Computed values

At the PBEsol+DMFT level, a sheet of Co2AsTe2 in P63/mmc (3 layers) shows a maximum long-time d-shell magnetic moment in the paramagnetic phase of 0.097 μ_B, a largest instantaneous d-shell magnetic moment of 1.351 μ_B and a mass enhancement m*/m of 1.250. According to GGA-PBEsol, a neutral Al vacancy (site 2 of 2) in MnCo5Al4 in P4/mmm (40-atom cell) (remark: doubtful) has a cell spin magnetic moment of 16.52 μ_B. At the r2SCAN+SOC level, a neutral In-on-Pd antisite in Sc4Pd2CuIn in R-3m (32-atom cell) shows an average DOS within approximately ±0.4 eV of the Fermi level of 0.650 states/eV per atom. According to GGA-PBEsol, the (100) surface of RuFeSi in Cmcm (5.7 Å film) has a work function Φ of 4.9 eV. At the r²SCAN level, a neutral native Zn interstitial (Zn_i) in Mg6ZnAl in #12 (32-atom cell) shows an average DOS within approximately ±0.4 eV of the Fermi level of 0.355 states/eV per atom. According to r2SCAN+D3(BJ), Pt substituting for Pd (next to 10 Cu and 2 Pd) in Pd5Cu7 in C2/m (20% Pt) has an average DOS within approximately ±0.4 eV of the Fermi level of 0.490 states/eV per atom. At the HSE level, MgY5Sc4 in #123 (remark: doubtful: it includes the strain energy of another functional's geometry) shows an E_form of 0.1 eV per atom. At the HSE03 level, the disilicon carbide (110) surface in #141 (6.9 Å film) shows a theoretical band gap of 0.0 eV. At the r²SCAN level, Cu2NiSiO5 in #12 shows an atomic volume of 11 A^3/atom. At the MACE-MPA-0 (machine-learned potential) level, the Mg4ScZn5 (101) surface in #123 (12.8 Å film) shows a specific surface energy of 0.9 J m-2. At the HSE level, substitutional Ag on the Ni site (Ag_Ni) (12-fold site) in Ni5InP in #123 (1 in 20) shows an average DOS within approximately ±0.4 eV of the Fermi level of 0.210 states/eV per atom. At the HISS+SOC level, an atomically thin sheet of Sb2SSeI2 in #6 (2 layers) shows a theoretical direct band gap of 1.871 eV and a directionally averaged hole effective mass (harmonic mean) of 0.942 mₑ. At the BEEF-vdW level, the (110) surface of Ta8Ru in I4/mmm (20.7 Å film) shows a work function Φ of 5.0 eV. At the HSE level, the CdGePAs (010) surface in #9 (12.4 Å film) shows an electron affinity of 4.2 eV. According to GGA-PBEsol, AgCu2GaS4 in #31 has an E_form of -0.3 eV per atom. According to GGA-PBEsol, Sr2Ag2ZrS5 in #12 has a theoretical band gap of 0.2 eV.